Simulation summary

KLaAlF$_7$ (space group P2$_1$2$_1$2$_1$) | r2SCANh | volume: 13.9 Å³ per atom
LiCu$_3$O$_3$ (space group P4/nmm) | r²SCAN | formation energy: -0.97 eV per atom
La$_3$Al (space group I$\bar{4}$) | r²SCAN | volume: 33.3 Å³ per atom
rhombohedral indium zinc sulfide (space group R3m) | r2SCAN+rVV10 | net magnetic moment: 0.00 μB per atom
KMnOF$_2$ (space group I4/mcm) | r²SCAN | volume: 12.8 Å³ per atom
Na$_2$Ni$_2$TeO$_6$ (space group Pnma) | r2SCAN+U | density: 4.95 g/cm³ | energy above competing phases: -39 meV/atom
LuTiO$_3$ perovskite, double counting: following, kelvin: 1200 | PBEsol+DMFT at 1200 K | magnetic ions' share of the states at the poorer edge of the gap by DMFT, taken as 0 if there is no gap or a wide band sets it: 85 %
rubidium hexafluorotitanate (space group P$\bar{3}$m1) | r²SCAN | formation energy: -3.54 eV per atom
AlCr$_3$N$_4$ (space group I4/mmm) | r²SCAN | net magnetic moment: 0.00 μB per atom
NaVMoCl6 (space group P312) | GGA-PBE | density: 2.64 g/cm³ | energy above competing phases: 79 meV/atom | cohesive energy: 3.62 eV/atom
rhombohedral germanium monotelluride | GGA-PBE | net magnetic moment: 0.00 μB per atom
Ca$_3$CdPb$_2$ (space group Cmmm) | GGA-PBE | net magnetic moment: 0.00 μB per atom
RbScTe$_2$ (space group R$\bar{3}$m) | GGA-PBE | volume: 34.7 Å³ per atom
B8 magnesium telluride | HSE | formation energy: -0.99 eV per atom [lab value: MgTe (wurtzite (B4), P63mc): formation enthalpy = -208 kJ/mol (298 K)]
Li$_2$La$_6$As$_7$ (space group R$\bar{3}$) | r²SCAN | density: 5.44 g/cm³ | energy above competing phases: 100 meV/atom | cohesive energy: 4.64 eV/atom | states at Fermi level: 0.56 per eV per atom
Pb3W2Tc2O13 (space group P1) | r2SCAN+U | formation energy: -1.81 eV per atom